Simulation summary

crystal; symmetry; case; theory; result
Cd2Pb3SnS6; P3m1, no. 156; -; PET-OMAD-S (machine-learned potential); softest optical mode frequency at q = 0 (negative if unstable) 33.23 1/cm
C28H30O2S2; P-1, no. 2; at 1 GPa; r2SCAN+D3(BJ); softest optical mode frequency at q = 0 (negative if unstable) 45.19 1/cm
CsMg3CdP3; Pmm2, no. 25; -; DFT (PBEsol); "softest optical mode frequency at q = 0 (negative if unstable) 38.65 1/cm; one-third of the trace of the high-frequency dielectric tensor 7.624; isotropically averaged refractive index n(λ → ∞) 2.761"
ordered NbFeRuAl0.75Ga0.25; P-43m, no. 215; -; PET-OMat-S (machine-learned potential); softest optical mode frequency at q = 0 (negative if unstable) 147.3 1/cm